At the PBE0-D3(BJ)//ωB97X-D3(BJ) level, the post-reaction complex of the ligand exchange WO₂Cl₂ + AlH₃ → WH(O)₂Cl + AlH₂Cl in the gas phase (multiplicity = 1) (remark: not checked against measurements) shows a ΔH_298 with respect to the isolated reactants of -152.8 kJ mol⁻¹.

According to r2SCAN-D4//ωB97X-D3(BJ), the TaF₅···SiF₂ reactant complex on the gas-phase insertion pathway to Ta(SiF₃)F₄ (multiplicity = 1) (remark: not checked against measurements) has a ΔH_298 with respect to the isolated reactants of -63.8 kJ mol⁻¹.